A C atom (in C2H6Al; bonded to 3 H and Al, and to Hf of the surface) of the adsorbed product of the step O-H* + AlMe3 → O-AlMe2* + CH4 on hydroxylated m-HfO2(-111) slab with 2.3 singly coordinated and 2.3 bridge-bonded OH groups per nm² of surface (coverage = 0.76/nm2) was studied in r²SCAN on r²SCAN+rVV10 geometries (remark: the product may have lower forms), where its initial-state Bader charge of C (no core hole) equals -0.73 e, its C Bader charge (core-hole state, incl. hole charge) equals -1.34 e and its change in adsorbate Bader electron population from the ground state to the core-hole state (overestimates electron transfer) equals 0.15.